When a (110)-oriented Zr4N surface [Cmce] (5.6 Å film) is calculated with MS-B86bl, the workfunction is 3.2 eV.